First-principles data

compound & symmetry & system & theory & remark & result \\
\hline
A-gadolinium oxide & - & +1.6% biaxial strain parallel to (11$\bar{2}$0) & DFT (PBEsol) & - & hole mass (harmonic mean over directions) 1.012 m_e; largest spin moment on one atom 6.779 μB; energy relative to the unstrained cell 3.751 meV/atom; mean in-plane stress, positive in tension 2.914 GPa \\
Pb$_5$Cd$_2$Se$_2$Te$_5$ & R3m & - & DFT (PBEsol) & doubtful: the gap is so narrow that the bands may be inverted & hole mass (harmonic mean over directions) 0.307 m_e \\
Ag2VPO6 & C2/m & -1% biaxial strain in the (100) plane & DFT (PBEsol) & doubtful & hole mass (harmonic mean over directions) 3.076 m_e \\
BaTiO3 & Amm2 & +1.5% shear strain between [010] and [100] & revTPSS & doubtful: this method may have relaxed the cell to another structure than the given one & hole mass (harmonic mean over directions) 1.147 m_e; energy relative to the unstrained cell 0.982 meV/atom \\
Ba$_2$TiSnO$_6$ (barium titanium tin oxide) & P4/mmm & +3.6% shear, axes [001] and [110] & DFT (PBEsol) & - & hole mass (harmonic mean over directions) 1.102 m_e; energy relative to the unstrained cell 5.869 meV/atom; shear stress 3.924 GPa \\
CsAsCl$_6$ & F$\bar{4}$3m & fixed CsVCl$_6$ cell & hybrid DFT (HSE06) & doubtful & hole mass (harmonic mean over directions) 2.871 m_e \\
Al$_3$B$_2$P$_5$ & I$\bar{4}$m2 & - & DFT (PBEsol) & - & hole mass (harmonic mean over directions) 0.371 m_e \\
Cs$_2$RbKCd$_4$P$_4$ & C2/m & -2% biaxial strain parallel to (010) & DFT (PBEsol) & - & hole mass (harmonic mean over directions) 0.082 m_e; energy relative to the unstrained cell 5.457 meV/atom; mean in-plane stress, positive in tension -1.378 GPa \\
C$_{18}$H$_{19}$F$_2$FeN$_6$O$_3$S$_2$ & Cc & - & hybrid DFT (HSE06) & doubtful & hole mass (harmonic mean over directions) 5.051 m_e \\
PS$_3$F & Pc & - & DFT (LDA) & - & hole mass (harmonic mean over directions) 1.439 m_e \\
Ba$_2$PbMoO$_6$ (barium lead molybdenum oxide) & I4/m & - & DFT (PBEsol) & - & hole mass (harmonic mean over directions) 0.366 m_e \\
tetragonal yttrium niobate & I4$_1$/a & +2% biaxial strain parallel to (001) & r2SCAN-L & doubtful & hole mass (harmonic mean over directions) 2.261 m_e \\